Co2Zr3Si4 [C2/m] / HSE06 hybrid DFT / enthalpy of formation: -0.76 eV atom⁻¹
tetragonal InAl₂NP₂ [I4̄m2, No. 119] / HSE06 hybrid DFT / enthalpy of formation: -0.53 eV atom⁻¹
orthorhombic cadmium magnesium oxide (Cd₂MgO₃) [Cmc2₁, No. 36] / revTPSS (remark: doubtful: it includes the strain energy of another functional's geometry) / enthalpy of formation: -1.52 eV atom⁻¹
Ta4NbC4 [I4/m] / r²SCAN+SOC / enthalpy of formation: -0.75 eV atom⁻¹
hexagonal intermetallic Y₃RhPd₂Sn₃ [P6̄2m, No. 189] / r2SCAN meta-GGA / enthalpy of formation: -1.01 eV atom⁻¹
hexagonal Ti₂CAs [P6₃/mmc, No. 194] / DFT (PBEsol) / enthalpy of formation: -0.99 eV atom⁻¹
CoPt5 [P4/mmm] / HSE06 hybrid DFT (remark: doubtful: it includes the strain energy of another functional's geometry) / enthalpy of formation: -0.21 eV atom⁻¹
tetragonal barium chromium sulfide (BaCrS₂) [P4/nmm, No. 129] / HSE06 hybrid DFT (remark: doubtful: it includes the strain energy of another functional's geometry) / enthalpy of formation: -1.63 eV atom⁻¹
In2Ga3As2Sb3 [Imm2] / r2SCAN meta-GGA / enthalpy of formation: -0.27 eV atom⁻¹
cubic Ca₃PBr₃ [Pm3̄m, No. 221] / DFT (PBEsol) / enthalpy of formation: -1.89 eV atom⁻¹
orthorhombic intermetallic Pd₈AuIn₂ [Immm, No. 71] / r²SCAN+SOC / enthalpy of formation: -0.31 eV atom⁻¹
orthorhombic tantalum molybdenum tungsten boride (TaMo₃W₄B₄) [Amm2, No. 38] / PET-OMat-S (machine-learned potential) / enthalpy of formation: -0.32 eV atom⁻¹
orthorhombic intermetallic Zr₂Co₂Sn [Cmmm, No. 65] / PET-OMat-S (machine-learned potential) / enthalpy of formation: -0.45 eV atom⁻¹
Cu6Zn [R-3] / DFT-LDA (remark: doubtful: it includes the strain energy of another functional's geometry) / enthalpy of formation: -0.05 eV atom⁻¹
rhombohedral intermetallic Co₃Al₄ [R3m, No. 160] / SevenNet-l3i5 (machine-learned potential) / enthalpy of formation: -0.15 eV atom⁻¹
VMoO5 [Cm] / DFT (PBEsol) / enthalpy of formation: -2.14 eV atom⁻¹
tetragonal scandium iridium oxide (Sc₂IrO₆) [P4₂/mnm, No. 136] / MACE-MPA-0 (machine-learned potential) / enthalpy of formation: -2.36 eV atom⁻¹
monoclinic La₆NSe₃S₂ [C2/m, No. 12] / r2SCAN meta-GGA / enthalpy of formation: -2.19 eV atom⁻¹
tetragonal intermetallic Sc₅Co₄Ga [P4/mmm, No. 123] / rev-vdW-DF2 (remark: doubtful: it includes the strain energy of another functional's geometry) / enthalpy of formation: -0.45 eV atom⁻¹
monoclinic intermetallic Y₄CoPd [C2/c, No. 15] / DFT (PBEsol) / enthalpy of formation: -0.34 eV atom⁻¹
monoclinic potassium zirconium oxide (KZrO₃) [C2/m, No. 12] / AM05 (remark: doubtful: it includes the strain energy of another functional's geometry) / enthalpy of formation: -2.47 eV atom⁻¹
orthorhombic BiSbV₂O₈ [Pnc2, No. 30] / SCAN (remark: doubtful: it includes the strain energy of another functional's geometry) / enthalpy of formation: -2.09 eV atom⁻¹
monoclinic intermetallic Co₂PdNi₆ [C2/m, No. 12] / r2SCAN meta-GGA (remark: doubtful: it includes the strain energy of another functional's geometry) / enthalpy of formation: 0.03 eV atom⁻¹
La2Pt2SiGe3 [Amm2] / r2SCAN meta-GGA / enthalpy of formation: -1.01 eV atom⁻¹
tetragonal Mg₂SnSiP₄ [I4̄, No. 82] / HSE06 hybrid DFT / enthalpy of formation: -0.44 eV atom⁻¹
trigonal rubidium gallium bismuth hydride (RbGaBiH) [P3m1, No. 156] / DFT (PBEsol) / enthalpy of formation: -0.26 eV atom⁻¹
SnC2N4 [Pn-3m] / DFT (PBEsol) / enthalpy of formation: 0.35 eV atom⁻¹
monoclinic intermetallic RuNi₄Al₅ [C2/m, No. 12] / r²SCAN+rVV10 / enthalpy of formation: -0.68 eV atom⁻¹
MgAl2SnAs4 [I-42m] / HSE06 hybrid DFT / enthalpy of formation: -0.51 eV atom⁻¹
tetragonal scandium hafnium nitride (ScHfN₂) [P4/mmm, No. 123] / DFT-LDA (remark: doubtful: it includes the strain energy of another functional's geometry) / enthalpy of formation: -2.58 eV atom⁻¹
Cs2SrZn2Se4 [C2/m] / r2SCAN meta-GGA / enthalpy of formation: -1.41 eV atom⁻¹
hexagonal tantalum tin selenide (TaSnSe₂) [P6̄m2, No. 187] / r²SCAN-L (remark: doubtful: it includes the strain energy of another functional's geometry) / enthalpy of formation: -0.64 eV atom⁻¹